{"compound": "tetragonal Ca₅Se₄Te", "space_group": "#87", "system": "neutral H interstitial, cell size N_atoms = 30", "method": "M05-2X", "computed gap between filled and empty levels [eV]": 3.837, "net spin moment of the cell [μB]": 1, "largest spin moment on one atom [μB]": 0.261}
{"compound": "monoclinic SrLa₂Ag₂Al₇", "space_group": "#12", "system": "Pb on the Ag site, sublattice concentration 1/6", "method": "r2SCAN+SOC", "remark": "doubtful: it includes the strain energy of another functional's geometry", "substitution energy [eV]": 0.80}
{"compound": "LiCaCoH6", "system": "(110) film, about 9 Å thick, with F for the outermost H", "method": "vdW-DF2", "ionization energy [eV]": 5.68}
{"compound": "trigonal ScIn₂N₃", "space_group": "#164", "system": "Ti on the Sc site, sublattice concentration 1/4", "method": "r²SCAN", "substitution energy [eV]": 1.71}
{"compound": "(112̄0) hexagonal PbTe surface", "space_group": "#194", "system": "slab thickness = 13.5 Å", "method": "HISS", "ionization energy [eV]": 4.86, "experiment": "PbTe (Fm-3m): ionisation energy 5 eV (photoemission threshold)"}
{"compound": "(100) tetragonal Au₇CuAl₂ surface", "space_group": "#139", "system": "slab thickness = 8.3 Å", "method": "PET-OMAD-S (machine-learned potential)", "surface energy [J/m²]": 1.03}
{"compound": "tetragonal TiAl₂", "space_group": "#141", "system": "Mn on the Al site (next to 8 Al and 4 Ti), sublattice concentration 1/16", "method": "PET-OMat-S (machine-learned potential)", "substitution energy [eV]": 0.54}
{"compound": "tetragonal WMo₃", "space_group": "#123", "method": "r²SCAN", "lattice constant a [Å]": 4.468, "lattice constant c [Å]": 3.159}
{"compound": "tetragonal Cu₃AsS₄", "system": "Mn on the Cu site (site 1 of 2), sublattice concentration 1/12", "method": "r²SCAN", "density of states within about 0.4 eV of the Fermi level [states/eV per atom]": 0.225, "spin polarisation near the Fermi level [%]": -10.36, "net spin moment of the cell [μB]": 4.348, "largest spin moment on one atom [μB]": 4.157}
{"compound": "tetragonal AgCuHgSnTe₄", "space_group": "#82", "system": "Mg on the Cu site, sublattice concentration 1/5", "method": "r²SCAN", "lattice constant a [Å]": 6.450, "lattice constant c [Å]": 12.57, "mean distance from the doped site to its 4 nearest neighbours [Å]": 2.793, "change in volume per atom [%]": 1.889}
{"compound": "(100) orthorhombic LuBiO₃ surface", "space_group": "#62", "system": "slab thickness = 9.1 Å", "method": "SevenNet-0+D3(BJ) (machine-learned potential)", "surface energy [J/m²]": 1.17}
{"compound": "(110) tetragonal V₃Mo₂Rh surface", "space_group": "#123", "system": "slab thickness = 4.3 Å", "method": "HSE", "density of states within about 0.2 eV of the Fermi level [states/eV per atom]": 0.788}
{"compound": "hexagonal Sc₆RhAs₂", "space_group": "#189", "method": "GGA-PBEsol", "remark": "without LO-TO splitting", "highest zone-center phonon [cm⁻¹]": 281}
{"compound": "(110) monoclinic Sr₂In₃Bi₂ surface", "space_group": "#12", "system": "slab thickness = 9.5 Å", "method": "r²SCAN", "density of states within about 0.2 eV of the Fermi level [states/eV per atom]": 0.405}
{"compound": "Ni2AuAgSn4", "space_group": "C2/m", "system": "(010) surface, 8.2 Å film", "method": "DFT-LDA", "density of states within about 0.2 eV of the Fermi level [states/eV per atom]": 0.672}
{"compound": "cubic TiTaWMo", "space_group": "#216", "method": "HSE", "density of states within about 0.4 eV of the Fermi level [states/eV per atom]": 0.988}